Boltzmann equation in r²SCAN gives zircon-type TaBO4 (temperature: 300) an average lattice thermal conductivity at 300 K (r2SCAN) of 46.0 W/m-K, a minimum over directions of the lattice thermal conductivity κl at 300 K from r2SCAN Boltzmann transport of 43.10 W/m-K, a κL anisotropy (max/min) at 300 K from the r²SCAN phonon BTE of 1.20, a ⟨Γ/ω⟩ (phonon BTE, r2SCAN, 300 K) of 0.65 % and a Wigner coherence term as a fraction of the total lattice thermal conductivity at 300 K (r2SCAN, Boltzmann transport) of 0.98 %.
Boltzmann equation in r²SCAN gives SnGa2ZnN4 (space group P-42m) (temperature: 300) an average lattice thermal conductivity at 300 K (r2SCAN) of 76.1 W/m-K, a minimum over directions of the lattice thermal conductivity κl at 300 K from r2SCAN Boltzmann transport of 75.01 W/m-K, a κL anisotropy (max/min) at 300 K from the r²SCAN phonon BTE of 1.02, a ⟨Γ/ω⟩ (phonon BTE, r2SCAN, 300 K) of 0.27 % and a Wigner coherence term as a fraction of the total lattice thermal conductivity at 300 K (r2SCAN, Boltzmann transport) of 0.16 %.
Boltzmann equation in r²SCAN predicts that Gd3O3N (space group R3m) (temperature: 300) (remark: without scattering by spins) has an average lattice thermal conductivity at 300 K (r2SCAN) of 5.1 W/m-K, a minimum over directions of the lattice thermal conductivity κl at 300 K from r2SCAN Boltzmann transport of 4.02 W/m-K and a κL anisotropy (max/min) at 300 K from the r²SCAN phonon BTE of 1.42.
Boltzmann equation in r²SCAN gives ZrRu2Ge (space group Fm-3m) (temperature: 300) an average lattice thermal conductivity at 300 K (r2SCAN) of 18.6 W/m-K, a minimum over directions of the lattice thermal conductivity κl at 300 K from r2SCAN Boltzmann transport of 18.56 W/m-K, a κL anisotropy (max/min) at 300 K from the r²SCAN phonon BTE of 1.00, a ⟨Γ/ω⟩ (phonon BTE, r2SCAN, 300 K) of 0.37 % and a Wigner coherence term as a fraction of the total lattice thermal conductivity at 300 K (r2SCAN, Boltzmann transport) of 0.82 %.